Calculated properties

| compound | system | functional | remark | binding energy of the Ir 4f7/2 photoemission line (zero at the Fermi level, calibrated using one measured line) [eV] | Ir 4f7/2 core-level shift with respect to the substrate line [eV] | initial-state component of the Ir 4f7/2 binding energy shift with respect to the substrate line [eV] | final-state term of ΔE_B(Ir 4f7/2) relative to the substrate peak [eV] |
|---|---|---|---|---|---|---|---|
| p(2×2)-O/Ir(111) (0.25 ML, fcc hollow) | surface Ir atom (bonded to 9 Ir, and to Ga of the adsorbate; 1.2 Å below the adsorbate-free surface's top heavy atom; one of 2 alike) beside reacted GaEt3 (split into C2H5Ga (on Ir and O), C2H5 (on O) and C2H5 (on Ir)), surface concentration Γ = 0.98 nm⁻² | r2SCAN ΔSCF on r2SCAN+rVV10 geometries | its lab check passed, but had no case like this; other products may be lower | 60.44 | -0.37 | -0.46 | 0.09 |